CuHgO2 in P21/c by a learned potential, on a structure that the potential relaxed and DFT didn't -> mean atomic volume of the structure optimised with a machine-learned potential and not with DFT 12.58 Å³/atom, MLIP formation energy (MLIP-relaxed structure, no DFT relaxation) -0.571 eV per atom, energy relative to competing phases from a machine-learning potential, on a geometry optimized with the potential but not with DFT 37 meV/atom